calcium platinum phosphide Ca2Pt2P (space group C2/c) by DFT (r2SCAN) → unscreened free-carrier plasma energy ħω_p 2.71 eV, lowest unscreened intraband plasma energy over electric-field directions 1.48 eV, lowest plasmon energy 13.71 eV, solar-weighted absorptance of an optically thick sample 53 %, visible transmittance T_vis at a film thickness of 10 nm 40 %, bandwidth of hyperbolic dispersion 0.00 eV
strontium gold silicide Sr3Au4Si4 (space group Immm) by DFT (r2SCAN) → Sr 4d PDOS at E_F (states/eV/Sr atom) 0.47, Au 5d PDOS at E_F (states/eV/Au atom) 0.12, Si 3p PDOS at E_F (states/eV/Si atom) 0.53
strontium zinc bismuth antimonide Sr2ZnBiSb (space group Cmc21) by r2SCAN+rVV10 → energy offset between the first and second valence bands 0.06 eV
magnesium titanium sulfide MgTi5S10 (space group P-1) by DFT (r2SCAN) → ω_p 2.30 eV, Fermi velocity v_F (rms) 2.95 ×10⁵ m/s, ρλ 29.1 ×10⁻¹⁶ Ω m², lowest plasma frequency ω_p 0.84 eV, highest plasma frequency ω_p in any direction 2.85 eV, resistivity scaling figure of merit ρλ for the best axis 19.4 ×10⁻¹⁶ Ω m²